Computed values

## solid Au2(C10H17N2)2 (C10H17N2 has SMILES CC1(C)CC2CC(C)(C)[N-]C2=N1), molecular crystal, space group Pbca, Z = 4
rev-vdW-DF2 results
wavenumber of the lowest-lying optical phonon at the Brillouin zone center: 19 cm⁻¹